When Cu<sub>2</sub>GeTe<sub>3</sub> (Cm, #8) is calculated with DFT-r2SCAN, the DOS near E<sub>F</sub> (about ±0.4 eV) is 0.199 states/eV per atom.